Task: estimate the r2SCAN+SOC result for the (11-20) surface of Ti3WAl2C2 [P3m1] (6.0 Å film) (remark: doubtful: it includes the strain energy of another functional's geometry).
Answer: specific surface energy 2.6 J/m^2

Q: What does r2SCAN+D3(BJ) give for SrAlSiH (11-20) [P3m1] (16.8-Å-thick slab)?
A: The specific surface energy is 1.2 J/m^2.

Task: estimate the DFT-r2SCAN result for Gd2Au2Sn (100) [P4/mbm] (3.9-Å-thick slab).
Answer: specific surface energy 1.1 J/m^2

Q: What does DFT-HSE06 give for the (11-20) surface of Mo3MnAl2C2 [P3m1] (7.4 Å film) (remark: doubtful: it includes the strain energy of another functional's geometry)?
A: The specific surface energy is 2.4 J/m^2.

Task: estimate the Stillinger-Weber (force field) result for Cd2ZnSe3 (10-10) [P31m] (18.8-Å-thick slab).
Answer: specific surface energy 0.8 J/m^2

Task: estimate the DFT-r2SCAN result for the (010) surface of VNb2TaO8 [Imm2] (10.2 Å film) (remark: not the ground state).
Answer: specific surface energy 0.7 J/m^2

Task: estimate the DFT (LDA) result for Sc4Ga2O (100) [I4/mmm] (10.4-Å-thick slab) (remark: doubtful: it includes the strain energy of another functional's geometry).
Answer: specific surface energy 1.5 J/m^2

Task: estimate the DFT-PBEsol result for the (100) surface of Ag2HgGeSe4 [I-42m] (5.9 Å film).
Answer: specific surface energy 0.4 J/m^2

Q: What does r2SCAN+SOC give for EuHg3 (0001) [P63/mmc] (5.0-Å-thick slab) (remark: not the ground state; doubtful: it includes the strain energy of another functional's geometry)?
A: The specific surface energy is 0.6 J/m^2.

Q: What does PET-MAD-S 1.6+D3(BJ) (machine-learned potential) give for YInSe3 (11-20) [R3c] (10.6-Å-thick slab)?
A: The specific surface energy is 0.6 J/m^2.

Q: What does DFT-HSE06 give for the (110) surface of HfTiPdCu [P4mm] (9.1 Å film) (remark: doubtful: it includes the strain energy of another functional's geometry)?
A: The specific surface energy is 1.8 J/m^2.

Task: estimate the DFT-PBEsol result for the (0001) surface of rhombohedral Ni3Se2 [R32] (4.7 Å film).
Answer: specific surface energy 1.4 J/m^2